r²SCAN+D3(BJ) gives tetragonal K₂PF₅ in I4mm a lowest optical phonon at the zone centre (negative if imaginary) of 76.20 cm⁻¹, a mean electronic relative permittivity of 2.133, a long-wavelength refractive index (mean over directions) of 1.460 and a birefringence (extraordinary less ordinary index) of -0.046.
DFT (r2SCAN) gives tetragonal CoAuSn₄ in P4/mmm a density of 9.132 g/cm³, a mean distance to the nearest neighbour of 2.733 Å, a lattice constant a of 4.478 Å, a lattice constant c of 6.625 Å and a mean distance from the Au site to its 8 nearest neighbours of 2.869 Å.
PET-MAD-S 1.6 (machine-learned potential) predicts that B3Al2P2Sb3 in R3m has a bulk modulus of 91 GPa.
LAK predicts that orthorhombic KNO₂ (potassium nitrite) in Amm2 (remark: doubtful) has a mean electron mass of 2.46 m_e.
MACE-MPA-0 (machine-learned potential) gives MgMn2Hg2Te5 in Imm2 (remark: not the ground state) a shear modulus (Hill average) of 13.48 GPa, a Young's modulus (Hill average) of 36.23 GPa, a Poisson's ratio (Hill average) of 0.344, a longitudinal speed of sound in a polycrystal of 3.181 km/s, a transverse speed of sound in a polycrystal of 1.552 km/s and an elastic Debye temperature of 159.0 K.
TM predicts that V8Au in I4/mmm (+2% biaxial strain in the (001) plane) has a density of states within about 0.2 eV of the Fermi level of 1.056 states/eV per atom.
r²SCAN+rVV10 predicts that rhombohedral Ca₃AtI₅ in R3 (remark: doubtful: it includes the strain energy of another functional's geometry) has an energy of mixing from CaAt2 and CaI2 in the P-3m1 structure of 0.717 meV/atom.
SevenNet-0 (machine-learned potential) predicts that tetragonal PdNiCuSn in I4̄m2 has a volume of 14.6 Å³/atom.
DFT (r2SCAN) gives Ga3Al2P3As2 in Imm2 (remark: without LO-TO splitting) a top optical phonon of 451 cm-1.
DFT-LDA gives cubic CaPdBi in F4̄3m an energy of formation of -0.76 eV/atom.
PET-OMat-S (machine-learned potential) gives trigonal MgCd₂O₃ in P3̄m1 a mean lattice thermal conductivity at 300 K of 4.528 W/(m K), a lattice thermal conductivity across the c axis at 300 K of 4.681 W/(m K), a lattice thermal conductivity along the c axis at 300 K of 4.223 W/(m K) and a mean lattice thermal conductivity at 300 K with a single isotope of each element of 4.579 W/(m K).
optPBE-vdW predicts that Pb3SnS4 in C2/m (+1.5% biaxial strain in the (001) plane) (remark: without LO-TO splitting) has a top optical phonon of 222 cm-1.
hybrid DFT (HSE06) predicts that InAuSb2 in Pmm2 (on the lattice of InGaSb2) (remark: doubtful: the cells may differ in a second way, such as a distortion that only some of them made, so their differences needn't come from the stated change) has a density of states within about 0.2 eV of the Fermi level of 0.403 states/eV per atom and a mean Fermi velocity of 10.22 10⁵ m/s.
DFT (r2SCAN) predicts that orthorhombic Cs₃RbBr₄ in Cmmm (uniaxial strain ∥ [001]: +3%) has an energy relative to the unstrained cell of 1.312 meV/atom and a uniaxial stress, positive in tension of 0.304 GPa.
WC gives orthorhombic ZrMoNiSi₃ in Amm2 (in the ZrHfNiSi₃ lattice) a density of states within about 0.2 eV of the Fermi level of 0.539 states/eV per atom.
DFT (PBEsol) predicts that rhombohedral BaSrLaRuO₆ in R3 (uniaxial strain ∥ [112̄0]: +3%) (remark: not the ground state) has a calculated band gap of 0.19 eV.